DFT results

Au8 Ge1 S6 (No. 33)
functional: MPB, on r2SCAN with the gap of HSE06
least pitch of two waveguides at 1550 nm: 1268 nm

Ag5 Cd5 Sr2 (No. 65), (010)-oriented surface
functional: r2SCAN meta-GGA
surface energy: 0.7 J/m²

PbBi2Se4 (R-3m)
functional: HSE06 hybrid DFT
theoretical least direct gap: 0.90 eV
measured: band gap 0.32 eV

gadolinium fluorosulfide (No. 129), wavelength: 248
functional: HSE06 hybrid DFT
refractive index at 248 nm on HSE06's bands: 3.00
birefringence at 248 nm on HSE06's bands: 0.372

Bi1 O1 Ra3 (No. 221)
functional: r2SCAN+rVV10
formation energy: -1.5 eV per atom

M-antimony(III) oxyfluoride
functional: r2SCAN meta-GGA
net magnetic moment: 0.0 μB per atom

lead chromate (No. 14)
functional: Boltzmann equation in r2SCAN
mean width of the phonons, as a share of their frequency, at 300 K by the Boltzmann equation in r2SCAN: 9.33 %

Al5Si (Cmmm)
functional: anisotropic Eliashberg theory in r2SCAN
superconducting temperature by anisotropic Eliashberg theory in r2SCAN, with any correction for spin-orbit coupling: 4.7 K

olivine lithium manganese phosphate
functional: r2SCAN+U
theoretical least direct gap: 4.47 eV

Gd2 O15 W4 (No. 14)
functional: r2SCAN+U
remark: without scattering by spins
lattice thermal conductivity along a at 300 K by the Boltzmann equation in r2SCAN+U: 1.19 W/(m K)
lattice thermal conductivity along b at 300 K by the Boltzmann equation in r2SCAN+U: 1.06 W/(m K)
lattice thermal conductivity along c at 300 K by the Boltzmann equation in r2SCAN+U: 0.81 W/(m K)
lattice thermal conductivity in its best direction at 300 K by the Boltzmann equation in r2SCAN+U: 1.19 W/(m K)
mean lattice thermal conductivity with one isotope of each element at 300 K by the Boltzmann equation in r2SCAN+U: 1.01 W/(m K)

Cd2 S1 Te2 Zn1 (No. 36)
functional: HSE06 hybrid DFT
theoretical least direct gap: 1.95 eV

Ti1 W1 Zn1 (No. 129)
functional: r2SCAN meta-GGA
shear modulus: 71 GPa
Young's modulus: 185 GPa